Computed values

[OFR2] Mg4LaZn (space group Pmma), neutral Mg-on-Zn antisite, 24-atom cell: density of states N(E) averaged over approximately E_F ± 0.4 eV = 0.559 states/eV per atom